Calculated properties

| formula | system | method | remark | change in the cell's dipole moment on adsorption (positive if its positive end points outward) [e Å] | ZPE correction to the adsorption energy [eV] | entropy change on adsorption (harmonic approximation, 250 °C, 1 bar) [J/(mol K)] |
|---|---|---|---|---|---|---|
| amorphous SiO2 with 4.1 OH per nm² | trimethoxy(propyl)silane adsorbed, 1.45 nm² cell | r2SCAN+rVV10 | one patch of a glass that a learned potential made; the slab has a lower form | 0.23 | 0.09 | -239 |